Calculated properties

At the RPBE level, the Σ97 (978)[11-2] symmetric tilt grain boundary in bcc Mo (remark: the same calculation in r2SCAN missed its lab check) shows a grain boundary energy per unit area of 1.899 J/m2.
At the r²SCAN level, the Σ55 (9-52)[11-2] symmetric tilt grain boundary in bcc Ta (remark: this method missed its lab check; may depend on the cell's size) shows a grain boundary energy per unit area of 1.363 J/m2 and an excess volume divided by interface area, δV of 0.24 Å.
According to r²SCAN, the fcc Ir Σ3 [1-10] ATGB with (55-1)/(117) planes (remark: this method missed its lab check) has a grain boundary energy per unit area of 1.254 J/m2 and an excess volume divided by interface area, δV of 0.24 Å.
According to r²SCAN, the Σ51 (551)[1-10] symmetric tilt grain boundary in fcc Au (remark: this method missed its lab check; a lower structure may exist) has a grain boundary energy per unit area of 0.322 J/m2 and an excess volume divided by interface area, δV of 0.27 Å.
At the r²SCAN level, the (11-22)[1-100] symmetrical tilt boundary in hexagonal close-packed ruthenium (remark: this method missed its lab check) shows a grain boundary energy per unit area of 0.768 J/m2 and an excess volume divided by interface area, δV of 0.13 Å.
At the RPBE level, the asymmetric 70° (1 -1 0)/(5 -1 -12) interface in a bicrystal of C11b MoSi₂ (remark: not checked against measurements) shows a grain boundary energy per unit area of 1.58 J/m2.
According to RPBE, Σ3 (11 11 -7)/(-1 -1 17)[1-10] ATGB in fcc Al (remark: the same calculation in r2SCAN missed its lab check; a lower structure may exist) has a grain boundary energy per unit area of 0.343 J/m2.
At the PBEsol level, the Σ3 (55-1)/(117) asymmetric tilt grain boundary about [1-10] in RhAl (CsCl structure) (remark: not checked against measurements) shows a grain boundary energy per unit area of 1.381 J/m2.
At the RPBE level, the Σ5 (430)/(100)[001] asymmetric tilt grain boundary in fluorite NiSi2 (remark: not checked against measurements) shows a grain boundary energy per unit area of 0.873 J/m2.
At the r²SCAN level, the asymmetric [111] tilt grain boundary in fcc Cu with misorientation angle 38.2° and boundary planes (0 1 -1)/(-5 8 -3) (remark: not checked against measurements) shows a grain boundary energy per unit area of 0.98 J/m2.
At the r²SCAN level, the asymmetric 43.2° grain boundary (5 -8 4)/(-10 -2 1) (Σ35) in CsCl-type NiAl (remark: not checked against measurements; may depend on the cell's size) shows a grain boundary energy per unit area of 1.22 J/m2.
At the r²SCAN level, the Σ5 (001) twist grain boundary in bcc Nb (remark: this method missed its lab check) shows a grain boundary energy per unit area of 1.318 J/m2 and an excess volume divided by interface area, δV of 0.14 Å.